Computed values

* trigonal C2 Si1 W1 (#156): r2SCAN lattice constant a 3.108 Å, c-axis lattice parameter 11.08 Å
* cubic Re1 Ru1 Ti2 (#225), point defect Cr_Re, 1 in 8: PBE lattice constant a 6.199 Å, doped-site bond distance d_avg, averaged over the 8 nearest neighbours 2.717 Å, change in cell volume per atom -0.025 %
* hexagonal In1 Sn1(10-10) surface (#194), 15.9 Å film: MACE-MPA-0 (machine-learned potential) γ_surf 0.34 J/m²
* TlAuP2 (R3m), (11-20) surface, 4.0 Å film: r2SCAN density of states N(E) averaged over approximately EF ± 0.2 eV 0.463 states/eV per atom
* trigonal As1 I1 Rh1 (#156), isolated sheet, 3 layers: PBE (remark: doubtful) work function Φ 4.52 eV
* monoclinic Ge2 Se3 Sn2 Te1 (#6): rev-vdW-DF2 formation energy -0.30 eV per atom
* orthorhombic Al1 As1 B2 P2(0 1 0) surface (#44), 6.9 Å film: PBEsol γ_surf 1.10 J/m²
* orthorhombic Hg2 Te3 Zn1(0 1 0) surface (#44), 20.6 Å film: PBEsol IP 4.94 eV
* hexagonal hafnium monocarbide (#186), point defect N_C (site 1 of 2), 6.25% N: PBE (remark: doubtful) total magnetization of the cell 0.278 μB, largest on-site spin moment 0.011 μB
* monoclinic strontium zinc tungstate(0 1 0) surface, 5.7 Å film: PBEsol IP 4.85 eV
* orthorhombic ordered AlP0.5As0.5(1 0 0) surface (#31), 5.9 Å film: rSCAN IP 5.73 eV
* rhombohedral caesium oxide(11-20) surface (#166), 6.4 Å film: HSE06 theoretical band gap 1.43 eV [measured: bulk Cs2O (R-3m): band gap 2.0 eV]
* GeSi2C2Sn (I-4m2), (100) surface, 5.2 Å film: r2SCAN ⟨dNN⟩ 2.014 Å, film thickness measured between the outermost atomic centers 4.552 Å, shortest nearest-neighbor distance 1.829 Å
* tetragonal Pb1 Se1 Sn4 Te4(1 1 0) surface (#107), 12.8 Å film: PBE E_vac − E_CBM 3.69 eV
* orthorhombic Ge1 Hf4 O12 Zr1 (#23): MACE-MPA-0 (machine-learned potential) highest Γ-point phonon frequency of the simulation cell 890.8 cm-1, mixing enthalpy with respect to C222 GeHf2O6 and C222 ZrHf2O6 -1.131 meV atom⁻¹
* rhombohedral Cu1 Pd1 Sn2 (#146): PBEsol formation energy -0.31 eV per atom